Simulation summary

When K$_{2}$Pb$_{2}$O$_{3}$ (I2$_{1}$3) is calculated with HSE, the calculated least direct gap is 2.45 eV. When the (0001) surface of Nb4GaGeC2 (P-6m2) is calculated with the study of adsorption in HSE06+D4 (starting from r²SCAN's structures), the adsorption energy of O by HSE06+D4 is -2.80 eV. We ran GGA-PBEsol on a (0001) slab of HfTi$_{2}$C$_{2}$ (R$\bar{3}$m) and found that its work function is 4.47 eV. When a (131) slab of Zr$_{2}$CdIn$_{3}$ (Cmmm) is calculated with r²SCAN (remark: on (131), next to Zr), the barrier to splitting adsorbed NH3 in r2SCAN is 0.97 eV and the transition-state energy for splitting NH3 in r2SCAN is -0.105 eV. When a chromium substitutional on scandium (CrSc) in YSc$_{3}$O$_{6}$ (P2$_{1}$/m) is calculated with r²SCAN, against HSE06's band edges, the defect's donor level, below the conduction-band bottom is 2.86 eV and the defect's deepest level, from the nearer band edge is 1.41 eV. We ran the study of a defect (r²SCAN, against HSE06's band edges) on sulfur in an interstitial position (S$_{i}$) in Sr$_{7}$W$_{4}$O$_{19}$ (C2/m) and found that its defect's formation energy in mid-gap, under the growth that favours it is 1.02 eV and its interstitial's formation energy in mid-gap, from its element is 0.12 eV. We ran r²SCAN on a (013) slab of NbNiSi (Pnma) (without spin polarization) and found that its surface energy is 2.59 J/m2. We ran r²SCAN+rVV10 on a neutral Sr vacancy in Sr8As5Br (I-4) (Sr-rich) and found that its formation energy is 3.68 eV. When Te17Se12 (P1) is calculated with r²SCAN+rVV10, the volume is 34.7 Å³/atom. We ran GGA-PBEsol on Y$_{2}$Te$_{5}$ (Cmcm) (elements: metals) and found that its energy of the cheapest swap of two unlike atoms is 1.55 eV. When C on N's site in Ca3AsN (Pnma) is calculated with the study of a defect in HSE06 (with r²SCAN+rVV10's lattice and size correction), the defect's donor level by HSE06, below the conduction-band bottom is 1.44 eV, the defect's acceptor level by HSE06, above the valence-band top is 0.90 eV and the defect's deepest level by HSE06, from the nearer band edge is 0.78 eV. When Zr$_{63}$Zn (Im$\bar{3}$m) is calculated with r²SCAN, the density is 6.54 g/cm³, the energy above competing phases is 109 meV/atom, the cohesive energy is 5.53 eV/atom and the states at Fermi level is 1.44 per eV per atom.